Simulation summary

MS0 run on Pb₂SrBa₃S₈ in C2 finished: enthalpy of formation = -1.42 eV/atom
DFT-LDA run on Nb₂TiC₂ in Immm finished: enthalpy of formation = -0.68 eV/atom
optB86b-vdW run on AlZn₂YSi in Imm2 finished: enthalpy of formation = -0.41 eV/atom
OFR2 run on HfMoN in P4/nmm finished: enthalpy of formation = -1.34 eV/atom